Within DFT-PBE, L10 NiPt [P4/mmm] (spins alternating (100) planes) is found to have a net spin moment of 0.00 μB per atom. When NiPt (disordered, Fm-3m) is measured, the saturation moment per atom is 0.25 μB (disordered, vibrating sample magnetometer).
ordered In0.5Al0.5N [Cm, monoclinic] was studied in PW91, where its theoretical smallest direct gap equals 1.220 eV. In the lab, In0.5Al0.5N (alloy, wurtzite, P63mc) shows an optical gap of 2.56 eV (film, sputtered on sapphire, degenerate n-type 10^20-10^21 cm-3, Burstein-Moss shifted).
CSi [P6_3/mmc, hexagonal] (at 10 GPa) was studied in DFT-PBEsol, where its theoretical band gap E_g equals 0.00 eV. As measured, CSi (α, P63mc) at ambient pressure has a band gap of 3.03 eV.
Within HSE06@PBE, a 2D sheet of GeTe is found to have an E_vac − E_CBM of 3.22 eV.
Within DFT-r2SCAN, Pt3Si4Ti [Pm, monoclinic] (under biaxial strain of -1.5% in the (001) plane) is found to have a theoretical band gap E_g of 0.00 eV.
Within DFT-PBEsol, HfZrNb2Si8 [Imm2] is found to have a mean atomic volume of 15.4 Å³ per atom.
ordered HgS0.25Se0.25Te0.5 [P-42m, tetragonal] was studied in Stillinger-Weber (force field), where its elastic constant C44 equals 20.92 GPa, its Hill-averaged Poisson ratio equals 0.348, its polycrystalline longitudinal sound velocity equals 2.963 km/s, its S-wave velocity of the polycrystalline material equals 1.430 km/s and its θ_D from the mean sound velocity equals 154.1 K.
As2B5P2Sb [Imm2, orthorhombic] was studied in DFT (LDA), where its conduction-band effective mass equals 0.33 m₀.
Within TPSS, Bi2GeSeTe3 [Imm2, orthorhombic] (remark: doubtful: it includes the strain energy of another functional's geometry) is found to have an E_form of -0.12 eV per atom.
AlAs2B3N2 [P3m1, trigonal] was studied in DFT-r2SCAN, where its crystal density equals 4.425 g/cm3, its mean NN distance equals 1.766 Å, its cell parameter a equals 3.135 Å, its lattice parameter c equals 10.46 Å and its mean first-shell distance ⟨R⟩ for the As site equals 2.004 Å.
Within PET-MAD-S 1.6 (machine-learned potential), Ba2Ag2CS [P-6m2] is found to have a Hill-averaged shear modulus G_H of 12.26 GPa, an E_Hill of 33.03 GPa, an elastic constant C11 of 80.43 GPa, an elastic constant C12 of 50.46 GPa, an elastic constant C13 of 31.08 GPa and an elastic constant C33 of 26.73 GPa.
TiMoN2 [P-6m2] (-2% biaxial strain in the (10-10) plane) was studied in DFT-r2SCAN, where its theoretical band gap E_g equals 0.00 eV.
C3GeSn4 [P3m1, trigonal] (+1% axial strain in the [1-100] direction) was studied in rev-vdW-DF2, where its DOS within ~0.2 eV of E_F equals 0.227 states/eV per atom, its E(ε) − E(0) equals 0.385 meV/atom and its longitudinal stress in uniaxial tension (+) or compression (−) equals 0.723 GPa.
Within PBE+D3(BJ), O2Si [P6_222, hexagonal] is found to have a theoretical band gap E_g of 5.64 eV. When O2Si (quartz, P3121) is measured, the band gap is 9.0 eV (approximate).
Within rev-vdW-DF2, WSeTe [Cmc21] is found to have a mean atomic volume of 22.9 Å³ per atom.
ErPbZn [F-43m, cubic] ((001) plane strained biaxially by +3%, remaining dimensions unchanged) was studied in DFT (LDA) (remark: not the ground state), where its DOS within ~0.2 eV of E_F equals 5.512 states/eV per atom, its average v_F equals 0.372 10⁵ m/s, its spin polarization near E_F equals -95.21 % and its max. atomic spin moment m_s equals 2.289 μB.
Al8CaEu [Cmmm, orthorhombic] was studied in DFT-PBE, where its mean atomic volume equals 21.2 Å³ per atom.
Within DFT-PBE, HgPbSeTe [R3m, rhombohedral] (remark: without LO-TO splitting) is found to have a top zone-centre optical mode of 136 cm⁻¹.
Within DFT (LDA), ordered Co2Si0.25Ge0.75 [P-6m2, hexagonal] is found to have a DOS within ~0.4 eV of E_F of 1.271 states/eV per atom.
YInGa2O6 [R3] was studied in DFT-PBEsol, where its conduction-band effective mass equals 0.26 m₀.
ordered ScTaAl1.5Ga0.5Si2 [C2, monoclinic] (under biaxial strain of -3% in the (001) plane) was studied in DFT-PBE, where its maximum first-shell bond length around gallium equals 3.326 Å and its out-of-plane strain normal to (001) equals 1.952 %.
Within PET-OMAD-S (machine-learned potential), Pb3Se2SnTe2 [C2/m, monoclinic] is found to have a bulk modulus of 44 GPa.
Ti [Im-3m] was studied in EAM (force field) (remark: doubtful: the cell is unstable against strain in DFT), where its bulk modulus equals 113 GPa. In experiments on Ti (Im-3m), the bulk modulus is 89.6 GPa (β, adiabatic, just above the α-β transformation temperature).
Within DFT-PBEsol, BrClF2Pb2 [P4mm, tetragonal] (+3% axial strain in the [100] direction) is found to have a conduction-band effective mass of 0.44 m₀.